Simulation summary

Cleavage along the (211) plane of TiN (Fm-3m, cubic) (cleaved between atomic layers 0.86 Å apart, each surface terminated by both Ti and N) was studied in r²SCAN (remark: r2SCAN probably overstates the clean faces' magnetism), where its traction (at a rigid opening of 1.4 Å) equals 28.6 GPa, its traction (at a rigid opening of 1.9 Å) equals 14.6 GPa, its traction (at a rigid opening of 2.6 Å) equals 5.87 GPa and its traction (at a rigid opening of 3.6 Å) equals 1.73 GPa.
zinc blende GaN with Er on 33.3% of the cation sites (stress-free, one quasi-random Ga32Er16N48 cell) was studied in GGA-PBEsol (remark: not checked against measurements), where its lattice constant a equals 4.722 Å.
Within detailed balance with unit sticking on optB88-vdW//rev-vdW-DF2, CH3I on Si-terminated TaSi2(10-12) (remark: the same calculation in rev-vdW-DF2 missed its lab check on binding energies) is found to have a log10 of the desorption rate constant in s⁻¹ (200 °C) of 9.4, a log10 of the desorption rate constant in s⁻¹ (300 °C) of 10.4 and a log10 of the desorption rate constant in s⁻¹ (400 °C) of 11.0.
Within PBE0-D3(BJ)/SMD//B3LYP-D4, the reaction in which H2O2 in water oxidizes the silicon–tin bond of the SiGeSn model cluster SiF3-SnH3 (3 more waters included explicitly, 1 mol dm⁻³ etchant, oxidation proceeds stepwise) (remark: this method missed its lab check) is found to have a Gibbs energy barrier at 25 °C (largest rise from the reactants or any minimum reached first) of 68.5 kJ/mol and a log10 of the Eyring rate per bond in s⁻¹ (25 °C, 1 mol/L of etchant) of 0.8.
Within RPBE on r2SCAN+rVV10 geometries, single Mn adatom on a free-standing pristine GaSe monolayer (remark: not checked against measurements) is found to have a barrier to pass through the sheet from its deepest site of 1.33 eV.
Within PBEsol on HSE06 geometries, a H_i-V_In pair in ZnGaInO4 (P2/m, monoclinic) (Ga and Zn ordered in rows, charge -1, spin 1/2, on the In site with 6 O at a mean 2.19 Å, about Cs symmetry, nucleus: Ga with 5 O at 1.87 to 2.17 Å, 3.7 Å from the atom with the most spin, mean of 2 alike) is found to have a quadrupole coupling eQVzz/h of ⁶⁹Ga of 8.31 MHz and a net spin on the atom (in its Voronoi cell) of -0.001 electrons.
Within rev-vdW-DF2, the reaction MoO2Cl2(g) + 3/2 N2H4(g) → Mo(s) + 3/2 N2(g) + 2 HCl(g) + 2 H2O(g) (remark: this method missed its lab check, putting depositions too far uphill) is found to have an electronic reaction energy of 0.19 eV, a reaction free energy with each gas at 1 bar (200 °C) of -2.10 eV, a reaction free energy with each gas at 1 bar (300 °C) of -2.50 eV and a reaction free energy with each gas at 1 bar (400 °C) of -2.91 eV.
Within optB88-vdW//rev-vdW-DF2, the reaction AlCpI2* → AlI2* + (Cp)* on Al/Sc-terminated Al3Sc(111) (remark: this method puts whole depositions too far uphill) is found to have a reaction energy (each species adsorbed separately) of -0.40 eV.
the N-for-O substitution in amorphous In-Ga oxide with 1 In to every 1 Ga (at the oxygen site bound to gallium at 1.84 and 1.86 Å and to indium at 2.08 Å before defect formation) was studied in HSE (remark: a learned potential made the glass; not checked against measurements, and a related check on crystals missed; the RPA puts such levels lower in energy; one site in one model), where its transition level below conduction band (+1/-1) equals 0.43 eV.
the isolated neutral V–Rb diatomic system (different orbitals for different spins, lowest state found) was studied in scalar-relativistic CCSD(T) (remark: less sure, as one determinant describes the pair poorly; unlike r2SCAN's), where its net number of unpaired spins (2 Å apart) equals 4, its net number of unpaired spins (2.2 Å apart) equals 4 and its net number of unpaired spins (2.4 Å apart) equals 4.
A Zn atom (bonded to 5 O at 1.96 to 2.23 Å) in amorphous multicomponent oxide with In, Ga and Zn cations in a mole ratio of 2:2:1 (defect-free quenched configuration #2) was studied in r2SCAN with semicore states (remark: such values missed their lab check; a learned potential made the glass), where its quadrupole coupling C_Q of ⁶⁷Zn equals 12.1 MHz.
Within DD-PBE0 on HSE06 geometries, C on O's site next to N on O's site in alpha-quartz SiO2 (P3221) (charge 0, spin 1/2, about C1 symmetry, nucleus: Si with 3 O at 1.61 to 1.63 Å and 1 N at 1.76 Å, 2.94 Å from the atom with the most spin) (remark: the isotropic part lacks core polarization) is found to have an isotropic ²⁹Si hyperfine coupling a of -7.31 MHz and an axial ²⁹Si hyperfine coupling b (A∥ = a + 2b) of -2.24 MHz.
The reaction Si2H6(g) + H* → SiH3* + SiH4(g) (exchange with a surface group; the molecule's Si atom gives one of its own H atoms to the leaving group, and takes the surface's) at a surface Si atom on H-terminated Si(001)-(2×1) under +3.0% biaxial strain (cell cross-section 2.51 nm² parallel to the surface) was studied in RPBE//r2SCAN+rVV10 (remark: not checked against measurements), where its activation barrier (from the adsorbed state) equals 1.66 eV, its transition-state energy (relative to the separated reactants) equals 2.01 eV, its reverse barrier (from the adsorbed products) equals 1.97 eV and its overall barrier (largest rise from any state to a later one, desorption included) equals 2.01 eV.
Within r2SCAN+rVV10, bis(ethylbenzene)molybdenum adsorbed on a full inhibitor layer of acetylacetone (enol) (bound by Hacac → C5H7O2* + ½ H2; 2.7 per nm²), less one molecule per cell, on bare W(110) (1.48 nm² cell) is found to have a shortest distance from the molecule's H to the surface's W of 1.94 Å, a shortest distance from the molecule's C to the surface's W of 2.31 Å, a height of the precursor's Mo above the undisturbed layer's top heavy atom of 0.9 Å and a net Bader charge of the adsorbed molecule of -0.49 e.
the aqueous equilibrium [Ba(H2O)9]²⁺ + C6H5O7³⁻ ⇌ [Ba(C6H5O7)(H2O)5]⁻ + 4 H2O (ligand, in any protonation state: citrate) was studied in PBE0-D3(BJ)/SMD//B3LYP-D4 with no outer waters (remark: the same calculation in ωB97M-V/SMD missed its lab check; the method's mean absolute error on like measurements is 8.8 log units), where its log10 of the binding constant at 25 °C equals 11.4.
Within PBEsol ΔSCF on r2SCAN+rVV10 geometries, a C atom (in C6H15NSi; bonded to H, N and 2 C; one of 2 alike) of reacted SiH3(NiPr2) (split into C6H15NSi (on Co) and 2 × H (on Co)) on bare Co(0001) (coverage 1.19 per nm²) (remark: its lab check passed, but had no case like this; other products may be lower; the hole is probably overscreened in this small cell) is found to have a core-level C 1s binding energy (from the Fermi level, calibrated to one measured line) of 285.97 eV.
wurtzite GaN with oxygen substituted on 6.25% of anion sites and a compensating cation-vacancy concentration of 2.08% of cation sites (variable-cell relaxation to zero stress, Ga47N45O3 supercell) was studied in LDA (remark: not checked against measurements), where its static permittivity perpendicular to c (at fixed strain) equals 9.52 and its static permittivity along c (at fixed strain) equals 10.68.
Sb_Ta in Aurivillius-phase Ta2Bi2SrO9 (Cmc21, orthorhombic) was studied in DD-RSH-CAM (remark: this charge state isn't settled), where its distance from the Sb atom to its nearest neighbour, O (charge +2) equals 1.87 Å, its displacement of the Sb atom from the lattice site (charge +2) equals 0.27 Å, its distance from the Sb atom to its nearest neighbour, O (charge 0) equals 1.91 Å, its displacement of the Sb atom from the lattice site (charge 0) equals 0.05 Å, its distance from the Sb atom to its nearest neighbour, O (charge -2) equals 2.00 Å and its displacement of the Sb atom from the lattice site (charge -2) equals 0.18 Å.
the transition state of the gas-phase reaction HfCp2Cl2 + Si(OH)(CH3)(OSiH3)2 → Hf(OSi(CH3)(OSiH3)2)CpCl2 + CpH (singlet path; second reactant: a molecular model of a silanol beside a methyl; surface modeled: a low-k organosilicate) was studied in ωB97X-D3(BJ), where its Hf-C distance (breaking bond) equals 2.57 Å, its Hf-C Mayer bond order (breaking bond) equals 0.73, its H-O distance (breaking bond) equals 1.28 Å, its H-O Mayer bond order (breaking bond) equals 0.30, its Hf-O distance (forming bond) equals 2.09 Å and its Hf-O Mayer bond order (forming bond) equals 0.64.
Within rev-vdW-DF2, Ir ad-cluster of 4 atoms on a freestanding MoS2 sheet one layer thick, lacking one in 16 of its top S atoms (lowest total energy among the structures sampled, no cluster-surface reaction) (remark: the same calculation in r2SCAN+rVV10 missed its lab check; each separated part has a vacancy of its own) is found to have a binding energy per atom against isolated adatoms (positive if bound) of 0.09 eV, an energy to detach one atom as an isolated adatom of 0.61 eV and an energy to split into adsorbed clusters of 2 and 2 atoms of 1.62 eV.
Within scalar-relativistic r2SCAN, the isolated neutral Te–Ta diatomic system (different orbitals for different spins, lowest state found) is found to have an expectation value of S² (0.4 Å apart) of 1.76, an expectation value of S² (0.45 Å apart) of 1.75, an expectation value of S² (0.5 Å apart) of 3.76, an expectation value of S² (0.6 Å apart) of 0.75, an expectation value of S² (0.7 Å apart) of 0.75 and an expectation value of S² (0.8 Å apart) of 0.75.
wurtzite AlN containing 50 at.% scandium relative to total cations ((0001) layer under equibiaxial strain of -2%, one Al24Sc24N48 special quasi-random cell, domain-wall-free polarity inversion through the h-BN-like layered structure) was studied in r2SCAN+rVV10 (remark: not checked against measurements), where its switching barrier equals 181.4 meV per formula unit and its energy of the reversed state relative to the start, with the dopants left in place equals 2.5 meV per formula unit.
BaIrGe3 (I4mm) (r2SCAN structure) was studied in HSE06 + Boltzmann transport with a constant relaxation time (remark: the same calculation in r2SCAN missed its lab check on Hall coefficients for a constant mean free path; the mean Hall coefficient's sign depends on the scattering that is assumed), where its ordinary weak-field Hall coefficient at 295 K (negative if electron-like) (field along a) equals 2.18 ×10⁻¹⁰ m³/C, its ordinary weak-field Hall coefficient at 295 K (negative if electron-like) (field along c) equals 5.15 ×10⁻¹⁰ m³/C and its ordinary weak-field Hall coefficient at 295 K (negative if electron-like) (averaged over directions) equals 3.17 ×10⁻¹⁰ m³/C.
The reaction [C4H10O3P]H* + HfCl4 → [C4H10O3P]HfCl3* + HCl at a full inhibitor layer of butylphosphonic acid (bound by BuPO3H2 + OH* → PC4H10O3* + H2O; 3.3 per nm²) on amorphous HfO2 with 6.7 OH per nm² (1.19 nm² cell, gas at 10 Pa) was studied in transition-state theory on rev-vdW-DF2//r2SCAN+rVV10 (remark: not checked against measurements; an unconfirmed saddle; one patch of a glass that a learned potential made; with estimated vibrations), where its Arrhenius activation energy of the reaction from the adsorbed state (250 °C) equals 0.47 eV, its log10 of the rate constant of the reaction from the adsorbed state in s⁻¹ (250 °C) equals 8.6, its log10 of the reverse rate constant in s⁻¹ (250 °C) equals 11.9 and its log10 of the reaction probability per collision (250 °C) equals -0.5.